{"compound": "K5AuP2", "space_group": "P63/mmc", "system": "Au vacancy, in the growth that favours it most", "method": "r2SCAN+rVV10 with HSE06 band edges", "E_form at the VBM (q = +3) [eV]": 1.03, "E_form at the VBM (q = +2) [eV]": 0.67, "E_form at the VBM (q = +1) [eV]": 0.65, "E_form at the VBM (q = 0) [eV]": 0.90, "E_form at the VBM (q = -1) [eV]": 1.53}
{"compound": "MgAu2F8", "space_group": "P21/c", "system": "S on F's site, site 4e at 0.43 0.7 0.28, in the growth that favours it most", "method": "r2SCAN with HSE06 band edges", "E_form at the VBM (q = +1) [eV]": 3.51, "E_form at the VBM (q = 0) [eV]": 5.26, "E_form at the VBM (q = -1) [eV]": 8.84}